Computed values

Q: What does DFT-r2SCAN give for MgAl2O4 in Cm?
A: The hole effective mass along [100] is 3.4 m₀ and the hole eff. mass (b direction) is 4.5 m₀.

Task: estimate the DFT-r2SCAN result for BaIr₄Se₈ in C2/m, monoclinic.
Answer: m* of holes at 2° from the c-axis 0.59 m₀, hole eff. mass (b direction) 2.8 m₀ and hole effective mass at 2 degrees from the direction perpendicular to the bc plane 3.1 m₀

Task: estimate the DFT-r2SCAN result for Ba₃CaTi₂O₈ in P-3m1, trigonal.
Answer: m* of holes parallel to the (001) plane 4.1 m₀ and hole effective mass along the c axis 4.9 m₀

Task: estimate the r²SCAN+rVV10 result for RbSnP in P63mc.
Answer: m* of holes parallel to the (001) plane 1.9 m₀ and hole effective mass along the c axis 0.17 m₀

Q: What does DFT-r2SCAN give for Li3Sc(BO3)2 in P21/c?
A: The mh at 15° to [100] is 2.1 m₀, the hole effective mass at 15° from the c* axis is 5.7 m₀ and the hole eff. mass (b direction) is 7.0 m₀.

Task: estimate the r²SCAN+rVV10 result for SrYCuTeS₂ in Cmcm, orthorhombic.
Answer: hole effective mass along [100] 0.22 m₀ and hole effective mass along the c axis 1.1 m₀

Task: estimate the DFT-r2SCAN result for Y₃BiO₇ in Cmcm, orthorhombic.
Answer: hole effective mass along [100] 0.87 m₀, hole eff. mass (b direction) 3.6 m₀ and hole effective mass along the c axis 4.1 m₀

Task: estimate the r²SCAN+rVV10 result for alpha-molybdenum trioxide.
Answer: hole effective mass along the c axis 0.91 m₀, hole eff. mass (b direction) 1.8 m₀ and hole effective mass along [100] 16 m₀

Task: estimate the r²SCAN+rVV10 result for Tl₃LaTb₂Te₆ in C2/m, monoclinic.
Answer: effective hole mass along the ab-plane normal 0.19 m₀, hole eff. mass (b direction) 0.29 m₀ and hole effective mass along [100] 0.29 m₀

Q: What does r²SCAN+rVV10 give for KCuP₂Se₅ in P2₁/c, monoclinic?
A: The hole effective mass at 11 degrees from the direction perpendicular to the bc plane is 2.1 m₀, the hole eff. mass (b direction) is 2.1 m₀ and the m* of holes at 11° from the c-axis is 5.5 m₀.

Q: What does r²SCAN+rVV10 give for CsKCuBr₄ in P2₁/m, monoclinic?
A: The hole eff. mass (b direction) is 0.44 m₀ and the m*h (∥ [101]) is 12 m₀.

Q: What does r²SCAN+rVV10 give for KBiGeS₄ in P2₁/c, monoclinic?
A: The hole eff. mass (b direction) is 1.2 m₀, the effective mass of holes at an angle of 31° to [101] is 3.2 m₀ and the effective mass of holes at an angle of 18° to [10−1] is 7.0 m₀.